Calculated properties

SiBrI adsorbed on the Si-terminated HfSi(210) surface (b < c < a) by rev-vdW-DF2 -> d(Br_ads–Hf_surf), shortest 2.76 Å, d(Si_ads–Hf_surf), shortest 2.59 Å, d(I_ads–Hf_surf), shortest 2.97 Å, Br-Si bond length of the adsorbed species 2.47 Å, Si-I bond length of the adsorbed species 2.70 Å
HBr/a-HfO₂ with 6.7 surface OH groups per nm², molecular adsorption, coverage 0.84 nm⁻² by r2SCAN+rVV10 (remark: one small patch, and a learned potential made the glass; at best metastable, as a reacted form is lower in r2SCAN+rVV10) -> length of the shortest adsorbate-to-surface Br-Hf bond 3.46 Å, largest adsorption-induced change in Br-H bond length 0.006 Å